Calculations on an O atom (bonded to 1 Ga and 3 Zn; 3.17 Å from the defect) at an O vacancy (charge +2; the missing O was bonded to 3 In and 1 Zn; nearest metals Zn at 1.7 Å, In at 2.2 Å, In at 2.3 Å, Ga at 3.1 Å and Ga at 3.3 Å) in a-InGaZnO₄ with LAK on r²SCAN geometries (remark: such values missed their lab check; a learned potential made the glass; includes a lasting rearrangement of the glass) yield a quadrupole coupling C_Q of ¹⁷O of -3.14 MHz.